K2Co3V2O8(OH)2 (C2/m) | r2SCAN+U | electrons per atom (filled shells, O 2p): 5.0 | band centre from the valence band top (filled shells, O 2p): -3.08 eV | electrons per atom (filled shells, H 1s): 0.3 | band centre from the valence band top (filled shells, H 1s): -6.75 eV
LuFe2Si2 (I4/mmm) | DFT (r2SCAN) | electrons per atom (filled shells, Si 3p): 3.2 | band centre from the Fermi level (filled shells, Si 3p): -3.74 eV
LiEu4(CN2)3I3 (P6_3/mmc) | DFT (r2SCAN) | electrons per atom (filled shells, Eu 5d): 0.9 | band centre from the valence band top (filled shells, Eu 5d): -5.98 eV | electrons per atom (filled shells, Eu 4f): 6.9 | band centre from the valence band top (filled shells, Eu 4f): -0.42 eV | electrons per atom (filled shells, C 2p): 1.9 | band centre from the valence band top (filled shells, C 2p): -7.67 eV
Mn2Co2NiPtAl2 (P-4m2) | DFT (r2SCAN) | electrons per atom (filled shells, Mn 3d): 5.7 | band centre from the Fermi level (filled shells, Mn 3d): -2.52 eV | electrons per atom (filled shells, Co 3d): 7.9 | band centre from the Fermi level (filled shells, Co 3d): -1.93 eV | electrons per atom (filled shells, Ni 3d): 8.8 | band centre from the Fermi level (filled shells, Ni 3d): -2.47 eV
Mg2AuZn (P4/mmm) | DFT (r2SCAN) | electrons per atom (filled shells, Au 5d): 9.8 | band centre from the Fermi level (filled shells, Au 5d): -5.20 eV | electrons per atom (filled shells, Zn 3d): 10 | band centre from the Fermi level (filled shells, Zn 3d): -7.70 eV
NaAl11O17 (sodium β-alumina) (R3m) | DFT (r2SCAN) | electrons per atom (filled shells, Al 3p): 0.7 | band centre from the valence band top (filled shells, Al 3p): -3.87 eV | electrons per atom (filled shells, O 2p): 5.2 | band centre from the valence band top (filled shells, O 2p): -2.76 eV
MgNi (Pm-3m) | DFT (r2SCAN) | electrons per atom (filled shells, Ni 3d): 9.1 | band centre from the Fermi level (filled shells, Ni 3d): -1.69 eV
C18H28CoN6O12 (P-1) | r2SCAN+rVV10 | electrons per atom (filled shells, N 2p): 3.3 | band centre from the valence band top (filled shells, N 2p): -5.90 eV | electrons per atom (filled shells, H 1s): 0.6 | band centre from the valence band top (filled shells, H 1s): -6.72 eV | electrons per atom (filled shells, Co 3d): 7.2 | band centre from the valence band top (filled shells, Co 3d): -1.70 eV
Ta4Nb2C3P3 (C2/c) | DFT (r2SCAN) | electrons per atom (filled shells, Ta 5d): 3.9 | band centre from the Fermi level (filled shells, Ta 5d): -4.38 eV | electrons per atom (filled shells, Nb 4d): 4.2 | band centre from the Fermi level (filled shells, Nb 4d): -4.05 eV | electrons per atom (filled shells, C 2p): 3.3 | band centre from the Fermi level (filled shells, C 2p): -5.19 eV
CHA-type silicon(IV) oxide | DFT (r2SCAN) | electrons per atom (filled shells, Si 3p): 0.9 | band centre from the valence band top (filled shells, Si 3p): -4.51 eV | electrons per atom (filled shells, O 2p): 5.2 | band centre from the valence band top (filled shells, O 2p): -2.68 eV
Hg2TeO5 (Pna2_1) | DFT (r2SCAN) | electrons per atom (filled shells, O 2p): 5.1 | band centre from the valence band top (filled shells, O 2p): -2.68 eV
Li2Fe(AsO4)(CO3) (P2_1/m) | r2SCAN+U | electrons per atom (filled shells, Fe 3d): 5.6 | band centre from the valence band top (filled shells, Fe 3d): -5.80 eV | electrons per atom (filled shells, C 2p): 1.4 | band centre from the valence band top (filled shells, C 2p): -5.89 eV | electrons per atom (filled shells, As 4s): 0.5 | band centre from the valence band top (filled shells, As 4s): -9.16 eV
C2H12B2N2 (P21/c) | r2SCAN+rVV10 | electrons per atom (filled shells, N 2p): 4.0 | band centre from the valence band top (filled shells, N 2p): -5.76 eV
C12H17Cl3N2Pd (P-1) | r2SCAN+rVV10 | electrons per atom (filled shells, C 2p): 2.9 | band centre from the valence band top (filled shells, C 2p): -4.98 eV | electrons per atom (filled shells, Cl 3p): 5.4 | band centre from the valence band top (filled shells, Cl 3p): -1.91 eV
Ca2RhCuSn4 (Amm2) | DFT (r2SCAN) | electrons per atom (filled shells, Sn 5p): 3.0 | band centre from the Fermi level (filled shells, Sn 5p): -3.08 eV
Au6In2Si (R-3m) | DFT (r2SCAN) | electrons per atom (filled shells, Au 5d): 9.7 | band centre from the Fermi level (filled shells, Au 5d): -4.83 eV | electrons per atom (filled shells, In 5s): 1.5 | band centre from the Fermi level (filled shells, In 5s): -5.22 eV | electrons per atom (filled shells, In 5p): 2.1 | band centre from the Fermi level (filled shells, In 5p): -3.96 eV